Calculations on rock-salt GaN (space group #225) with PET-OMat-S (machine-learned potential) yield an energy relative to wurtzite of 474.1 meV per atom.